Simulation summary

KLaRuO4 in I4mm, +3% biaxial strain in the (001) plane by r²SCAN → mean atomic volume 14.1 Å³ per atom